First-principles data

Compound	Symmetry	System	Theory	Theoretical band gap [eV]
SnPt2O6	C2/m	two-dimensional (2D) nanosheet, 1-layer-thick film	GGA-PBEsol	1.78
SnHfBr6	C2/m	-	sX-LDA	2.63